Calculated properties

Within r2SCAN+rVV10, NaLaLiInCl₆ in R3 is found to have a directionally averaged hole effective mass (harmonic mean) of 3.300 m_e.
D022 WNi₃ was studied in rev-vdW-DF2, where its atomic volume equals 12 A^3/atom.
In₂Ga₂AsP₃ in Pmm2 was studied in HSE06, where its calculated E_gap equals 1.4 eV.
NbMo2CN2 in Amm2 was studied in PBEsol, where its isotropic aggregate VP equals 8.850 km s⁻¹, its shear sound speed (polycrystalline) equals 5.250 km s⁻¹ and its θD from the mean sound velocity equals 797.8 K.